Computed values

| Formula | Symmetry | System | Functional | Remark | Result | experiment |
|---|---|---|---|---|---|---|
| Mg₄PBr₅ | No. 189 | - | PBE | - | formation energy per atom -1.25 eV/atom | - |
| CaPbTi₂O₆ | No. 25 | - | revTPSS | doubtful: it includes the strain energy of another functional's geometry | formation energy per atom -2.73 eV/atom | - |
| CoPt₂Ni | No. 156 | +1.5% biaxial strain parallel to (0001) | PBEsol | - | magnetic moment 0.81 μB per atom | - |
| nickel | - | - | ADP (force field) | - | K_0 181 GPa | bulk modulus 177.3 GPa (fcc) |
| α-manganese sulphate | - | +1.5% biaxial strain parallel to (100) | PBE+U | - | magnetic moment 0.83 μB per atom | - |
| hexagonal potassium antimonide | - | - | LDA | - | elastic stiffness coefficient c33 31.48 GPa; elastic stiffness coefficient c44 5.30 GPa; polycrystalline Poisson's ratio ν (Hill average) 0.272; polycrystalline P-wave velocity 3.118 km/s; aggregate shear-wave velocity V_S 1.744 km/s; Debye temperature (elastic) 169.7 K | - |
| Sn₂GeSi | No. 8 | - | GFN1-xTB (tight binding) | - | V/N 27.8 Å³ per atom | - |
| Si₂CGe | No. 8 | -2% biaxial strain parallel to (010) | rSCAN | - | calculated VBM–CBM gap 0.00 eV | - |
| LiFe6Ga4 | R-3m | -1.5% biaxial strain in the (0001) plane | PW91 | - | calculated VBM–CBM gap 0.00 eV | - |
| Ga₃AlP₂As₂ | No. 8 | - | GFN1-xTB (tight binding) | - | V/N 22.7 Å³ per atom | - |
| NbMo₃C₂N₂ | No. 156 | +3.6% biaxial strain parallel to (0001) | r2SCAN+D3(BJ) | - | V/N 10.9 Å³ per atom | - |
| WMoS₂Se₂ | - | 2D sheet, under an in-plane biaxial strain of +1.5% | HSE06@PBE | - | valence band maximum below the vacuum level 5.68 eV | - |